First-principles data

We ran r²SCAN on Zr3PtC (space group Cmcm) and found that its Bader partial charge averaged over Zr sites is 1.53 e, its Bader partial charge averaged over Pt sites is -2.37 e and its Bader partial charge averaged over C sites is -2.22 e. When CuMgIn2Te4 (space group I-42m) is calculated with r²SCAN+rVV10, the Bader partial charge averaged over Cu sites is 0.24 e, the Bader partial charge averaged over Mg sites is 1.59 e, the Bader partial charge averaged over In sites is 0.70 e and the Bader partial charge averaged over Te sites is -0.81 e. We ran r²SCAN on NbPt14Zn (space group P4/mmm) and found that its Bader partial charge averaged over Nb sites is 1.75 e, its Bader partial charge averaged over Pt sites is -0.18 e and its Bader partial charge averaged over Zn sites is 0.83 e. When La2CrSbO7 (space group Imma) is calculated with r²SCAN+U, the Bader partial charge averaged over La sites is 2.16 e, the Bader partial charge averaged over Cr sites is 1.91 e, the Bader partial charge averaged over Sb sites is 3.04 e and the Bader partial charge averaged over O sites is -1.32 e. We ran r²SCAN on ScNiC2 (space group P4/nmm) and found that its Bader partial charge averaged over Sc sites is 1.75 e, its Bader partial charge averaged over Ni sites is 0.26 e and its Bader partial charge averaged over C sites is -1.01 e. When Ca3NiCu8 (space group R-3m) is calculated with r²SCAN, the Bader partial charge averaged over Ca sites is 1.32 e, the Bader partial charge averaged over Ni sites is -0.71 e and the Bader partial charge averaged over Cu sites is -0.41 e. When Ca3Mg2Au4 (space group C2/m) is calculated with r²SCAN, the Bader partial charge averaged over Ca sites is 1.42 e, the Bader partial charge averaged over Mg sites is 1.44 e and the Bader partial charge averaged over Au sites is -1.78 e. We ran r²SCAN on TiWCr (space group I4mm) and found that its Bader partial charge averaged over Ti sites is 1.13 e, its Bader partial charge averaged over W sites is -0.91 e and its Bader partial charge averaged over Cr sites is -0.22 e. We ran r²SCAN+U on Sr3ZrV2O9 (space group C2) and found that its Bader partial charge averaged over Sr sites is 1.63 e, its Bader partial charge averaged over Zr sites is 2.60 e, its Bader partial charge averaged over V sites is 2.22 e and its Bader partial charge averaged over O sites is -1.33 e. When CuIn5Te8 (space group C2) is calculated with r²SCAN+rVV10, the Bader partial charge averaged over Cu sites is 0.21 e, the Bader partial charge averaged over In sites is 0.79 e and the Bader partial charge averaged over Te sites is -0.52 e. When gamma-SeO2 (space group Pmc21) is calculated with r²SCAN+rVV10, the Bader partial charge averaged over Se sites is 2.10 e and the Bader partial charge averaged over O sites is -1.05 e. We ran r²SCAN on NbRu5Ga4 (space group P4/mmm) and found that its Bader partial charge averaged over Nb sites is 1.33 e, its Bader partial charge averaged over Ru sites is -0.68 e and its Bader partial charge averaged over Ga sites is 0.52 e.